Simulation summary

La32PN31 in Pm-3m by r2SCANh → volume 19 Å3/atom